{"formula": "Zn₃BeS₄", "sg": "R3m, rhombohedral", "case": "phosphorus dopant on a sulfur site", "xc": "r2SCAN, against HSE06's band edges", "deepest defect level measured from the nearest band edge [eV]": 1.12, "EA − EV for P [eV]": 1.12}
{"formula": "ZnIn4P4S", "sg": "R3m", "case": "Mg on In's site", "xc": "a hydrogen-like model (on r2SCAN+rVV10's band mass)", "remark": "a hydrogen-like estimate", "deepest defect level measured from the nearest band edge [eV]": 0.05, "EA − EV of the dopant [eV]": 0.05}
{"formula": "PbS", "sg": "Cmcm, orthorhombic", "case": "hydrogen interstitial defect", "xc": "r2SCAN+rVV10, against HSE06's band edges", "deepest defect level measured from the nearest band edge [eV]": 0.14, "defect donor level below the conduction band edge [eV]": 0.14, "acceptor transition level relative to the valence band maximum [eV]": 1.48, "formation energy of H_i⁺ at the VBM [eV]": 0.38}
{"formula": "PrTaO₄", "sg": "P2₁/c, monoclinic", "case": "hydrogen interstitial defect", "xc": "r2SCAN+rVV10, against HSE06's band edges", "remark": "4f levels left out", "deepest defect level measured from the nearest band edge [eV]": 0.97, "defect donor level below the conduction band edge [eV]": 0.97, "acceptor transition level relative to the valence band maximum [eV]": 4.17, "formation energy of H_i⁺ at the VBM [eV]": -2.48}